First-principles data

compound & symmetry & functional & remark & highest zone-center phonon frequency [cm⁻¹] \\
\hline
CoPdNi2 & P4/mmm & EAM (force field) & without LO-TO splitting & 288 \\